Calculated properties

crystal & symmetry & system & theory & remark & result \\
\hline
diamond cubic Si & Fd-3m & Zn on Si's site next to interstitial Cu, charge -1, atom: Cu with 1 Zn at 2.30 Å and 9 Si at 2.51 to 2.89 Å, part of the defect & PBEsol ΔSCF on r²SCAN geometries & such values missed their lab check, which had only other elements; one k-point can split like atoms by about 0.3 eV & Cu 2p core-level shift with respect to the copper interstitial in the +1 charge state -1.03 eV \\
Cu2O & Pn-3m & Mg on Cu's site, charge +1, atom: Cu with 2 O at 2.03 to 2.04 Å and 4 Cu at 2.32 to 2.62 Å, 2.8 Å from the defect & r²SCAN ΔSCF & such values missed their lab check, which had only other elements & Cu 2p core-electron binding energy shift (ΔCEBE) relative to the pristine lattice 0.45 eV; initial-state component of the copper 2p XPS chemical shift, referenced to the defect-free host -0.04 eV; screening contribution to the Cu 2p binding-energy shift with respect to the pristine crystal 0.49 eV \\
α-quartz SiO2 & P3221, no. 154 & interstitial Cu atom next to a Sn dopant on a Si site, charge +1, atom: Cu with 2 O at 1.89 to 1.92 Å, part of the defect & PBEsol ΔSCF on r²SCAN geometries & such values missed their lab check, which had only other elements & Cu 2p core-level shift with respect to the copper interstitial in the +1 charge state -0.12 eV \\